CH3OH* → CH2OH* + H* on Ir(211) at a MeCp precoverage of 1.6 nm⁻², 1.82 nm² cell by rev-vdW-DF2 (remark: this method missed its lab check on clean surfaces' barriers; any barrier to entering the layer is left out) -> energy of the transition state relative to the gas-phase reactant -0.19 eV
reaction MoHCp(CO)3* → MoH(CO)3* + (Cp)* on Mo(110) precovered with 1.7 (Cp) per nm², 1.75 nm² cell by RPBE//rev-vdW-DF2 (remark: only an estimate, as no saddle converged) -> energy of the transition state relative to the gas-phase reactant 0.67 eV
the reaction Rh(EtCp)(chd)* → Rh(chd)* + (EtCp)* on Rh(111) precovered with 7.6 O per nm², 1.57 nm² cell, chd: 1,3-cyclohexadiene by r2SCAN+rVV10//rev-vdW-DF2 (remark: the same calculation in rev-vdW-DF2 missed its lab check on clean surfaces' barriers; the layer has a lower arrangement that the search missed; counts from the reactant's rearranged layer; the top may be too high, as its layer is in a higher form than the reactant's; the search may have missed a lower arrangement of the layer; any barrier to entering the layer is left out; DFT didn't follow the whole path; the slab's lower magnetic state isn't used) -> energy of the transition state relative to the gas-phase reactant -0.26 eV
the reaction Ru(C6H6)(chd)* → Ru(C6H6)* + chd* on Ru(10-15) precovered with 1.2 chd per nm², 1.69 nm² cell, chd: 1,3-cyclohexadiene by optB88-vdW//rev-vdW-DF2 (remark: the same calculation in rev-vdW-DF2 missed its lab check on clean surfaces' barriers; DFT didn't follow the whole path) -> energy of the transition state relative to the gas-phase reactant -2.98 eV